Crystal, Symmetry, System, Method, Calculated energy band gap [eV]
Ru2YLaSi2, #99, -, r²SCAN, 0.00
Co2ZrP2, #164, +3% uniaxial strain parallel to [11-20], HSE06, 0.00
GaAl2Au3Se6, #12, -, HSEsol, 1.37
CuAgCdGeS2Te2, C2, on the lattice of CuAgCdSiS2Te2, HISS, 1.17
ordered Sr0.75Ca0.25S, #123, -, TPSS, 2.57
Fe2LaSi, #166, -, HSE06, 0.00
Ca2NaRbAsSb, #99, -, MGGAC, 1.67
AuLaN, #129, -, HISS, 0.00